First-principles data

Within MS0, CoRh$_2$Pt (space group No. 119) is found to have a ΔH$_f$ of -0.04 eV/atom.